{"formula": "orthorhombic hafnium niobium oxide HfNb3O8", "sg": "Immm, #71", "xc": "DFT-PBE", "formation energy [eV per atom]": -2.75}